Computed values

At the MACE-MPA-0 (machine-learned potential) level, Ba3SrIn2Ga2O10 in P1 shows a bulk modulus of 93 GPa.

According to DFT (PBEsol), a substitutional Pb impurity at the Al site (next to 2 Al and 10 Ni) in Al3Ni13 in Amm2 (site fraction 1/6) (remark: doubtful) has a M_tot per cell of 3.285 μ_B.

At the HSE12 level, a substitutional Ga impurity at the In site (site 2 of 5) in AlIn5PSb5 in P1 (site fraction 1/20) shows a calculated largest Eg near the Fermi energy of 0.645 eV and a calculated E_LUMO − E_HOMO of 0.645 eV.

According to r2SCAN meta-GGA, a substitutional Pb impurity at the Bi site in Bi2CuZr6 in P-62m (16.7% Pb-doped) has a mean density of states in a window of roughly ±0.4 eV centred on EF of 0.805 states/eV per atom.

At the r2SCAN meta-GGA level, Hg3AgSbO6 in R-3c shows a formation energy from the elements of -0.76 eV/atom.

At the r2SCAN meta-GGA level, a neutral Si-on-Se antisite defect (site 1 of 2) in La6SiP2Se3 in C2/m (pure-element reservoirs, 36-atom supercell) shows a formation energy E_f of 3.32 eV.

At the DFT (PBEsol) level, a substitutional Te impurity in a sheet of astatine (site fraction 1/32) shows a M_tot per cell of 1 μ_B and a maximum spin magnetic moment on a single atom of 0.285 μ_B.

At the HSE06 hybrid DFT level, Bi2Te2Se(010) in P21/m (film thickness 8.7 Å) shows an ionization energy of 5.76 eV.

According to r2SCAN meta-GGA, Al3NiMn2(110) in P4/mmm (film thickness 5.9 Å) (remark: doubtful) has an electron spin polarization in an energy window around EF of -30.28 %.

According to HSEsol, PdNi5Si3 in Amm2 has a cell volume per atom of 11.1 Å^3/atom.

According to SCAN+rVV10, lanthanum niobate(010) in Cmc21 (film thickness 14.6 Å) has an ionization energy of 6.45 eV.

At the DFT-LDA level, CoLiNa2H6(11-20) in P-3m1 (film thickness 5.0 Å) shows an ionization energy of 4.05 eV.

At the HISS level, Ta2MoAlN2 in P4/nmm shows a mean density of states in a window of roughly ±0.4 eV centred on EF of 0.220 states/eV per atom.

At the r2SCAN meta-GGA level, a neutral O vacancy (site 3 of 3) in Y3PO3 in P-1 (pure-element reservoirs, 28-atom supercell) shows a formation energy E_f of 6.96 eV.

According to r2SCAN meta-GGA, Y3Sb2Se(11-20) in P-3m1 (film thickness 6.4 Å) has a surface energy per unit area of 1.10 J/m^2.

At the TASK level, CrLiRb2I6(10-10) in P-3m1 (film thickness 6.8 Å) shows a maximum spin magnetic moment on a single atom of 3.532 μ_B.

At the PBEsol+DMFT level, a neutral Pt vacancy (site 2 of 5) in Pt14CrMo in P4/mmm (cell size N_atoms = 32) (remark: doubtful: differences from other cells or methods may come from unequal k-meshes, smearings or other settings) shows a maximum dynamically screened moment of a d shell in the paramagnetic state of 3.322 μ_B and a highest instantaneous on-site magnetic moment of the d electrons of 3.610 μ_B.

At the MACE-MPA-0 (machine-learned potential) level, IrKS2(11-20) in R-3m (film thickness 3.7 Å) shows a surface energy per unit area of 0.45 J/m^2.

At the r2SCAN meta-GGA level, a substitutional Cu impurity at the W site in cubic tungstic oxide (12.5% Cu-doped) shows a unit-cell edge length a of 3.800 Å, an average distance from the impurity site to the 6 nearest atoms of 1.938 Å and a ΔV/V (per-atom volumes) of 0.286 %.

At the SCAN+rVV10 level, PbCsCl2Br(100) in P4/mbm (film thickness 7.7 Å) (remark: doubtful: it includes the strain energy of another functional's geometry) shows a surface energy per unit area of 0.18 J/m^2.

According to DFT-LDA, Ba2CdAsBi(110) in Cmc21 (film thickness 13.7 Å) has a conduction band minimum below the vacuum level of 1.87 eV.

At the DFT-LDA level, a substitutional Ti impurity at the Bi site (next to 3 Bi) in sulphotsumoite (Bi3Te2S) (site fraction 1/18) (remark: doubtful: it includes the strain energy of another functional's geometry) shows a substitution energy of 1.16 eV.

At the EAM (force field) level, the (100) surface of Co2Pt in C2/m (7.7 Å film) shows a surface energy per unit area of 2.78 J/m^2.

At the TM level, CdCs2GeTe4 in I-42m shows a hole eff. mass (directional harmonic avg.) of 0.581 m₀.